Computed values

r2SCAN ΔSCF on r2SCAN+rVV10 geometries predicts that an O atom (in a molecule with no bond to the surface; bonded to C; one of 2 alike) of intact adsorbed CoCp(CO)2 on amorphous SiO2 with a surface OH density of 4.1 nm⁻² (θ = 0.69 nm⁻²) (remark: its lab check passed, but had no case like this; one small patch, and a learned potential made the glass; the surface is metastable, as it has a lower form) has an O 1s binding energy (referenced to the vacuum level of the adsorbate-free surface, calibrated to one measured line) of 538.74 eV, an O 1s binding energy shift relative to the substrate peak of 0.54 eV, an initial-state term of ΔEB(O 1s) relative to the substrate line of 1.09 eV and a screening component of the substrate-referenced oxygen 1s binding-energy shift of -0.55 eV. B2GP-PLYP-D3(BJ)//ωB97X-D3(BJ) gives the gas-phase dissociative electron attachment e⁻ + MoCl2Br → MoClBr + Cl⁻ (remark: not checked against measurements) a thermochemical threshold Eth(0 K) of 0.48 eV.